Simulation summary

MgCd4Te5 (I-4m2), (001) surface by r2SCAN+rVV10 → surface energy per unit area 0.45 J/m²
In5Sn2Bi5(3 1 -3) slab (No. 12) by r2SCAN+rVV10 → surface energy per unit area 0.36 J/m²
Ni4Si(1 1 0) slab (No. 87), no spin by r²SCAN → surface energy per unit area 2.45 J/m²
α-LiAlO2(10-17) slab by r²SCAN → surface energy per unit area 1.25 J/m²
NiRh2 (Immm), (013) surface by r²SCAN → surface energy per unit area 2.04 J/m²
Y5Si4(0 1 0) slab (No. 62) by r²SCAN → surface energy per unit area 1.13 J/m²
TiBe8Sn7As12P4(1 2 0) slab (No. 1) by r²SCAN (remark: may be polar) → surface energy per unit area 0.94 J/m²
Fe8Co2Ga(2 0 1) slab (No. 12) by r²SCAN → surface energy per unit area 2.37 J/m²
NiSeO4 (Cmcm), (112) surface by r2SCAN+U → surface energy per unit area 0.61 J/m²
Mo3PdPtN (P213), (221) surface by r²SCAN → surface energy per unit area 2.53 J/m²
TaCo2B4(1 1 2) slab (No. 71), no spin by r²SCAN → surface energy per unit area 2.54 J/m²
Hg2WO4(2 4 -1) slab (No. 15) by r²SCAN → surface energy per unit area 0.32 J/m²
Zr2NbGe2(3 1 0) slab (No. 127) by r²SCAN → surface energy per unit area 2.14 J/m²
Hf3TiSn4O12 (Pm), (010) surface by r²SCAN → surface energy per unit area 1.09 J/m²
ZrAgBe (Cmcm), (010) surface by r²SCAN → surface energy per unit area 1.52 J/m²
CoP3 (Im-3), (301) surface, no spin by r²SCAN → surface energy per unit area 1.70 J/m²